Simulation summary

ordered Cd0.8Hg0.2S0.8Te0.2 (Cm, no. 8) by HSE06 → minimum first-shell distance around S 2.548 Å, maximum first-shell bond length around sulfur 2.579 Å
In3NbO7 (C2221) by PBEsol → volume 12.5 Å3/atom
NbNi7 (P-6m2) by LDA → volume 10.7 Å3/atom
Ca2LaInSi (I4mm) by PET-MAD-S 1.6 (machine-learned potential) → volume 28.8 Å3/atom
Zr2MnIr2CuAl2 (Fmm2), +2.25% biaxial strain in the (100) plane, other dimensions held by PBEsol → DOS near E_F (about ±0.4 eV) 0.567 states/eV per atom, strain energy E_s 18.83 meV/atom, average in-plane stress (tensile positive) 8.687 GPa
F6GaInNi (P312, no. 149) by r2SCAN+rVV10 → conduction-band effective mass 3.45 m0
CFe2MnSc (P4/mmm, no. 123) by PET-OMat-S (machine-learned potential) (remark: without LO-TO splitting) → maximum zone-center phonon frequency (no LO-TO splitting) 632 cm^-1
C3H5As3O8 (Cmc21, no. 36) by HSE06+D3(BJ) → calculated minimum direct energy gap 3.958 eV, directionally averaged hole effective mass (harmonic mean) 2.011 m0
AlNi4U (F-43m, no. 216), +1% isotropic strain within the (001) plane by BEEF-vdW → DOS near E_F (about ±0.2 eV) 1.701 states/eV per atom, strain energy E_s 1.587 meV/atom, average in-plane stress (tensile positive) 1.859 GPa
LiPS (P21/m) by LDA → formation energy -0.72 eV per atom
Mo2Se4Te2W (P3m1, no. 156) by rev-vdW-DF2 (remark: doubtful) → conduction-band effective mass 0.74 m0
C4MoNb2Ta (Cm, no. 8), +1.8% [100]/[010] shear strain by r2SCAN → DOS near E_F (about ±0.2 eV) 0.265 states/eV per atom, strain energy E_s 2.730 meV/atom, shear stress 4.406 GPa
ordered Mg0.25Hg0.75S (R3m, no. 160), +2% axial strain in the [1-100] direction by PBEsol → volume 24.9 Å3/atom
ZrAu4 (I4/m), -1% biaxial strain in the (001) plane by r2SCAN → DOS near E_F (about ±0.2 eV) 0.357 states/eV per atom, strain energy E_s 1.264 meV/atom, average in-plane stress (tensile positive) -1.020 GPa
Y2ZrCu6 (P6/mmm) by PET-OMat-S (machine-learned potential) → G_Hill 18.66 GPa, polycrystalline Young's modulus (Hill) 52.09 GPa, elastic stiffness c11 137.8 GPa, elastic stiffness c12 102.4 GPa, elastic stiffness c13 68.39 GPa, elastic stiffness c33 75.74 GPa
ordered Cs1.5Rb1.5Bi (P3m1, no. 156) by PBEsol → DOS near E_F (about ±0.2 eV) 0.567 states/eV per atom
ordered In0.25Al0.75As0.125P0.125Sb0.75 (Cm, no. 8), -1.5% isotropic strain within the (001) plane by revTPSS → calculated minimum direct energy gap 0.249 eV
rock-salt TaC (Fm-3m), -2.4% biaxial strain in the (111) plane by rev-vdW-DF2 → DOS near E_F (about ±0.2 eV) 0.294 states/eV per atom, average electron speed at the Fermi level 10.01 10⁵ m/s, strain energy E_s 27.46 meV/atom, average in-plane stress (tensile positive) -17.14 GPa
anticotunnite magnesium germanide, +1.6% isotropic strain within the (001) plane by WC → calculated electronic band gap 0.00 eV; vs experiment: unstrained Mg2Ge (Fm-3m): band gap = 0.57 eV
cubic Ba2BiO6Ta, pressurized to 10 GPa by revTPSS → conduction-band effective mass 0.80 m0
CsLiO4Os (I-4, no. 82) by MACE-MPA-0 (machine-learned potential) → lowest zone-center optical phonon frequency (negative if imaginary) 64.64 cm^-1
C8CoEu6Fe (P-1, no. 2) by PBEsol (remark: doubtful) → DOS near E_F (about ±0.4 eV) 2.141 states/eV per atom, spin polarization around the Fermi energy 85.38 %, max. atomic spin moment m_s 6.639 μB
BiCd2Cs2Sb (P4mm, no. 99) by revTPSS → calculated electronic band gap 0.00 eV
CoB (cobalt monoboride) (Pnma, no. 62), +1.5% [100]/[010] shear strain by r2SCAN → strain energy E_s 0.931 meV/atom, shear stress 2.647 GPa